Calculated properties

1. aqueous equilibrium [Co(C10H12N2O8)(H2O)]²⁻ ⇌ [Co(C10H12N2O8)(OH)]³⁻ + H⁺, ligand, in any protonation state: ethylenediaminetetraacetate: ωB97M-V/SMD//B3LYP-D4 with 12 explicit outer waters (remark: this method missed its lab check; the method's mean absolute error on like measurements is 1.6 log units) pKa at 25 °C 14.5, standard Gibbs energy of reaction at 25 °C 83.0 kJ/mol
2. the reaction CH3CH(CH3)OH* → CH3CH(CH3)O* + H* on Mo(110) precovered with 2.3 (EtCp) per nm², 1.75 nm² cell: harmonic transition-state theory on optB88-vdW//rev-vdW-DF2 (remark: the same calculation in rev-vdW-DF2 missed its lab check on clean surfaces' barriers; any barrier to entering the layer is left out; may be too fast, as any rise to the separated fragments isn't counted) log10 of the reaction probability per collision from the gas (300 °C, if the layer doesn't block it) -0.2
3. α-Al2O3 (R-3c), Te on O's site, net spin 1 μB at charge +1 and 0 μB at charge 0: HISS (remark: such barriers missed their lab check, and real ones can be far lower) classical capture barrier from the configuration-coordinate curves (electron capture at charge +1) 2.42 eV, Marcus capture barrier (electron capture at charge +1) 2.42 eV, Marcus capture barrier (hole capture at charge 0) 1.38 eV
4. thermal ALD of ZrSi$_2$ on ZrSi$_2$(021) with Si termination (lattice axes c < a < b), Zr(N(CH$_3$)$_2$)4 then SiH$_4$, doses: 10 Pa for 2 s then 100 Pa for 10 s, with 5 s purges: a mean-field microkinetic model on optB88-vdW//rev-vdW-DF2 (worse than guessing on published processes) (remark: this model missed its lab check; growth from the precursor alone may be false; the model has no sink for the precursor's carbon, so any that stays limits growth; self-limited growth, with solid C favoured; the precursor alone deposits more if its residues can form a compound; not yet steady; growth that counts as self-limited may still rise with the dose) net Si growth per cycle (400 °C) 3.0 atoms/nm², net Zr growth per cycle (400 °C) 1.5 atoms/nm²
5. Mg-Si co-doped wurtzite AlN with 8.33% Mg and 8.33% Si on the cation sites, (0001) film, +3% biaxial strain, one Al$_{40}$Mg$_4$Si$_4$N$_{48}$ SQS, lowest-barrier unconstrained switching path found, 48 f.u.: HSE06 on r2SCAN+rVV10 geometries theoretical band gap (at the transition state) 4.21 eV
6. ScAl (Pm-3m), solute Hf atoms, chemical potentials bounded by the elemental phases or spontaneous vacancy formation, competing compounds not considered: PBEsol on r2SCAN geometries (remark: the same calculation in r2SCAN missed its lab check; this route is in doubt) equilibrium activation energy of diffusion by Sc vacancies, from its most stable site (Sc-rich) 3.59 eV, equilibrium activation energy of diffusion by Sc vacancies, from its most stable site (Al-rich) 2.13 eV
7. O3 adsorbed on Ir(211) precovered with 1.6 (Cp) per nm², 1.82 nm² cell: RPBE//rev-vdW-DF2 (remark: the same calculation in rev-vdW-DF2 missed its lab check on clean surfaces; includes a transfer of charge that depends on the cell, and is probably overstated; an adsorbed state may be short-lived; only a state on top of the layer, and a chemisorbed one may have been missed; it may split as it lands) adsorption energy (negative if bound) -0.44 eV
8. wurtzite BeO containing 50 at.% zinc relative to total cations, 0 GPa, Be$_{24}$Zn$_{24}$O$_{48}$ quasirandom supercell, single configuration: HSE06 on r2SCAN+rVV10 geometries (remark: this method missed its lab check) theoretical band gap (counting any defect levels) 4.39 eV
9. gaseous V(vinyl)Cl3, name: trichloro(vinyl)vanadium: binary-encounter-Bethe (BEB) theory on Hartree-Fock orbitals with an ωB97M-V threshold (remark: not checked against measurements; its ionization threshold is unsure) total electron-impact ionization cross section at 10 eV 0.0646 Å², total electron-impact ionization cross section at 12 eV 0.218 Å²
10. bare silicon (001) wafer surface, 2×1 reconstructed, reaction PH2C(CH3)3(g) → PHC(CH3)3* + H* (dissociative adsorption) at facing atoms of two dimer rows (bare Si and bare Si), periodic surface cell, 2.36 nm²: rev-vdW-DF2//r2SCAN+rVV10 (remark: not checked against measurements) adsorption energy before reaction (negative if bound) -1.62 eV
11. gaseous GaMe(OMe)2, name: dimethoxo(methyl)gallium: binary-encounter-Bethe (BEB) theory on G0W0 levels//ωB97X-D3(BJ) (remark: this method missed its lab check) peak total electron-impact ionization cross section 15.9 Å²
12. P42/nmc-phase Hf$_{0.5}$Zr$_{0.5}$O$_2$ whose cation sites are 6.25% La and whose anion sites are 3.12% H, 0 GPa, Hf$_{15}$Zr$_{15}$La$_2$O$_{62}$H$_2$ quasirandom supercell, single configuration: r2SCAN+rVV10 (remark: this method missed its lab check; linear only in small fields) mean static permittivity (at fixed strain) 69.9, lowest principal static permittivity (at fixed strain) 20.9, middle principal static permittivity (at fixed strain) 65.4, highest principal static permittivity (at fixed strain) 123.5
13. gas-phase dissociative electron attachment e⁻ + PMe2(NiPr2) → PMe(NiPr2)⁻ + CH3: B2GP-PLYP-D3(BJ)//ωB97X-D3(BJ) (remark: not checked against measurements) thermochemical threshold energy at 0 K 2.37 eV
14. sixfold-coordinated site on GaF$_3$(01-12), reaction Ga* + F* + Ga(NMe2)3(g) → Ga(NMe2)* + GaF(NMe2)2(g) at a top Ga atom (originally bonded to 6 F), 2.01 nm^2 surface supercell: HSE06-D3(BJ)//r2SCAN+rVV10 (remark: not checked against measurements; a state may be metastable) reaction energy of the ligand's uptake -0.44 eV
15. In-Ga-Zn oxide (amorphous, 3:2:1 metal atomic ratio), O atom (bonded to 2 In and 2 Ga; 2.52 Å from the defect) at an O vacancy holding one H (charge +1; as H on metal; the missing O was bonded to 1 In, 1 Ga and 1 Zn; nearest metals Ga at 1.7 Å, In at 2.0 Å, Zn at 3.2 Å, Ga at 3.2 Å and In at 3.7 Å): r2SCAN meta-GGA (remark: not checked against measurements; a learned potential made the glass; includes a lasting rearrangement of the glass; without the cell's charged background, about 0.2 eV higher per unit of positive charge; with the core hole its sign may differ) initial-state O 1s binding-energy shift (relative to its element's mean in the defect-free film) 0.20 eV, initial-state O 1s binding-energy shift (relative to the same atom without the defect) 0.23 eV
16. hydrogenated amorphous silicon carbonitride (SiCN:H) with 21% H (modelled as Si46N32C26H28), reaction Si-N + H2 → Si-H + H-N of one molecule with one Si-N bond, at one 1.79 Å bond picked as typical, with the attacked Si bonded to 4 N, and the leaving N to 3 Si at angles of 115° and 124° to the bond: rev-vdW-DF2 on r2SCAN+rVV10 geometries (remark: barely checked against measurements; the glass is a bond-switching model; this glass's gap and easiest reactions may be those of defects; probably about 0.2 eV too low, to judge by coupled cluster on molecules) transition-state energy (relative to the free gas and the empty glass) 2.39 eV, activation barrier (from the molecule's lowest state beside the bond) 1.91 eV